formula, space group, case, theory, remark, result, lab value
AgCd2GaS4, I-42m, -, r2SCAN, -, mean on site force constant (Ag) 42 N/m; mean on site force constant (Cd) 95 N/m; mean on site force constant (Ga) 178 N/m; mean on site force constant (S) 137 N/m, -
DyWO4Cl, C2/m, 300 K, r2SCAN, -, lattice thermal conductivity (a) 1.6 W/(m K); lattice thermal conductivity (b) 1.6 W/(m K); lattice thermal conductivity (c) 1.9 W/(m K), -
Zn2SnSiAs4, I-42m, -, r2SCAN, -, largest shear thickness coupling k2 0.1 %; largest clamped film e31f 0.10 C/m²; largest harvesting figure 0.1 GPa, -
BaNd2CuO5, P4/mbm, at 600 K, r2SCAN, -, frequency below which heat is carried (50%) 62 cm-1; frequency below which heat is carried (90%) 320 cm-1, -
zinc-blende MgSe, F-43m, holes, HSE06 + SOC, -, Seebeck coefficient at 600 K (doping 1e+18 per cm³) 701 μV/K; Seebeck coefficient at 600 K (doping 1e+19 per cm³) 504 μV/K; Seebeck coefficient at 600 K (doping 1e+20 per cm³) 309 μV/K; Seebeck coefficient at 600 K (doping 1e+21 per cm³) 143 μV/K, -
FeCuSb, P4/nmm, -, r2SCAN, -, rms displacement along one axis at 0 K (Fe) 0.044 Å; rms displacement along one axis at 0 K (Cu) 0.047 Å; rms displacement along one axis at 0 K (Sb) 0.036 Å, -
TmBi2O4Br, P4/mmm, -, r²SCAN + SOC, -, "undoped conductivity over relaxation time (a, 900 K) 0.00025 ×10¹⁸ per Ω m s; undoped conductivity over relaxation time (c, 900 K) 0.00016 ×10¹⁸ per Ω m s", -
TlSmSe2, R-3m, 300 K, r²SCAN+rVV10, -, median free path (heat carriers) 8.1 nm; median speed (heat carriers) 1.6 km/s; median lifetime (heat carriers) 6.5 ps, -
La3WO6Cl3, P63/m, -, HSE06, -, electronic permittivity 4.25; refractive index 2.06; birefringence 0.086; reflectance below the gap 0.120; electronic polarisability 26.1 Å³ per formula unit, -
BeCdSn2P4, I-4, -, r²SCAN + SOC, -, undoped conductivity over relaxation time (600 K) 8.6e-05 ×10¹⁸ per Ω m s; undoped conductivity over relaxation time (900 K) 0.0073 ×10¹⁸ per Ω m s, -
Zr2N2S, P63/mmc, -, r2SCAN, -, band gap's slope at 300 K (by vibrations at a fixed lattice) -0.04 meV/K; band gap's zero point shift (by vibrations at a fixed lattice) -101 meV; band gap's shift at 300 K (by vibrations at a fixed lattice) -102 meV, -
LiB2N2H11, P21/c, -, r²SCAN+rVV10 and r²SCAN, -, hole Frohlich coupling 6.91; mean longitudinal polar phonon 53 meV, -
orthorhombic BaF2, -, 300 K, r2SCAN, -, median free path (heat carriers) 7.7 nm; median speed (heat carriers) 1.9 km/s; median lifetime (heat carriers) 3.7 ps, -
CuAuGa2S4, I-4, CB electrons, HSE06 + SOC, -, Seebeck coefficient at 300 K (doping 1e+18 per cm³) -266 μV/K; Seebeck coefficient at 300 K (doping 1e+19 per cm³) -102 μV/K; Seebeck coefficient at 300 K (doping 1e+20 per cm³) -27 μV/K, -
NdGaO3, Pnma, -, r2SCAN, -, mean phonon frequency (Nd) 139 cm-1; mean phonon frequency (Ga) 241 cm-1; mean phonon frequency (O) 420 cm-1, -
Mg2GaSbN4, Pmn21, CB electrons, r²SCAN + SOC, -, Seebeck coefficient at 600 K (doping 1e+18 per cm³) -379 μV/K; Seebeck coefficient at 600 K (doping 1e+19 per cm³) -192 μV/K; Seebeck coefficient at 600 K (doping 1e+20 per cm³) -62 μV/K, -
Cu2GaBSe4, I-4, -, r2SCAN, -, strongest infrared line 532 cm-1; strongest infrared line's intensity 682 km/mol; total infrared intensity 1575 km/mol; highest polar longitudinal frequency 543 cm-1, -
FeMoO4Cl, P4/nmm, -, r²SCAN+U and HSE06, -, static permittivity 10.1, -
BaGd2PtO5, P4/mbm, -, r2SCAN, -, energy of formation -2.90 eV/atom, -
Co2MnSn, Fm-3m, -, r2SCAN, -, vibrational free energy (50 K) 36 meV/atom; vibrational free energy (100 K) 34 meV/atom; vibrational free energy (200 K) 20 meV/atom; vibrational free energy (298 K) -5 meV/atom; vibrational free energy (600 K) -123 meV/atom; vibrational free energy (1000 K) -339 meV/atom, -
K3CaHP2O8, C2/m, -, r2SCAN, has imaginary modes, electronic permittivity 2.47; refractive index 1.57; birefringence 0.037; reflectance below the gap 0.049; electronic polarisability 16.4 Å³ per formula unit; highest polar longitudinal frequency 1536 cm-1, "K3CaHP2O8 (phase not stated): refractive index = 1.575 (at 589 nm, greatest principal value)"
Sr3TeSe2, P-3m1, 600 K, r²SCAN+rVV10, -, lattice thermal conductivity 3.6 W/(m K); isotopically pure lattice thermal conductivity 3.7 W/(m K); lattice thermal conductivity in 100 nm grains 2.9 W/(m K); lattice thermal diffusivity 2.9 mm²/s; isochoric heat capacity 1.27 MJ/(m³ K); heat capacity weighted anharmonic linewidth percent of frequency 2.1, -
Li4Ta3NbO12, R3, hole-type charge carriers, HSE06 + SOC, -, Seebeck coefficient at 900 K (doping 1e+18 per cm³) 881 μV/K; Seebeck coefficient at 900 K (doping 1e+19 per cm³) 683 μV/K; Seebeck coefficient at 900 K (doping 1e+20 per cm³) 485 μV/K; Seebeck coefficient at 900 K (doping 1e+21 per cm³) 290 μV/K, -
Te2Se, P63mc, -, r²SCAN and r²SCAN+rVV10, -, highest polar longitudinal frequency 204 cm-1, -
SnO, Pmn21, -, r²SCAN+rVV10, -, isochoric specific heat at 298 K 0.315 J/(g K), -
Nb2PtSe2S4, C2/m, 600 K, r²SCAN+rVV10, "metallic, and in good metals electrons carry most of the heat; the lattice part leaves out scattering by electrons, so may be too high", lattice thermal conductivity within one 100 nm grain (a) 0.76 W/(m K); lattice thermal conductivity within one 100 nm grain (b) 9.1 W/(m K); lattice thermal conductivity within one 100 nm grain (c) 2.6 W/(m K), -
GeAs2, Pbam, -, r²SCAN and r²SCAN+rVV10, -, static permittivity 13.1, -
Cs2YbCl4, I4/mmm, hole-type charge carriers, r²SCAN + SOC, "The undoped crystal's own electrons and holes change the coefficient by 10 μV/K or more up to 10¹⁹ per cm³ at 300 K, up to 10²¹ at 600 K and up to 10²¹ at 900 K, and the second set's often at heavier doping and lower temperature too. Those values, of which some even have their sign reversed, hang on the gap, and on giving electrons and holes the same relaxation time. r2SCAN usually makes a gap too narrow. HSE06 gives these bands a gap of 2.19 eV; The holes are so heavy that they may hop rather than move in bands, which the calculation assumes", Seebeck coefficient at 600 K (doping 1e+18 per cm³) -235 μV/K; Seebeck coefficient at 600 K (doping 1e+19 per cm³) -250 μV/K; Seebeck coefficient at 600 K (doping 1e+20 per cm³) -272 μV/K; Seebeck coefficient at 600 K (doping 1e+21 per cm³) 211 μV/K, -
hexagonal InGaO3, -, 3d5/2 core orbital of indium, HSE06, -, binding energy from the valence band top 439.18 eV, -
La2MgSiO6, R-3, at 300 K, r2SCAN, -, cubic forces at classical thermal displacements percent of harmonic 11; four phonon percent of heat carrying phonons scattering 11; tunnelling percent of conductivity 8, -
CdMn3Br8, R-3m, at 300 K, r²SCAN+U+rVV10, -, median speed (heat carriers along the best direction) 1.5 km/s; median lifetime (heat carriers along the best direction) 9.6 ps, -
SrInAsO, P63mc, CB electrons, r²SCAN + SOC, -, highest power factor over relaxation time (300 K) 1.7 ×10¹⁰ W/(m K² s); highest power factor over relaxation time (600 K) 5.9 ×10¹⁰ W/(m K² s); highest power factor over relaxation time (900 K) 12 ×10¹⁰ W/(m K² s), -